Q: What does HISS give for a regular Hf-O bond near the interface of amorphous HfO2 on amorphous InGaZn4O7 (0.9 Å into the amorphous HfO2 from interface 1, total charge 0, reaction: Hf-O + H2 → Hf-H + H-O) (remark: one path at one site in one model; not checked against measurements)?
A: The apparent reaction barrier measured from the isolated neutral site and gaseous H₂ is 1.35 eV and the final-state energy on the reaction path, measured from the unreacted neutral site and isolated H₂ is 0.32 eV.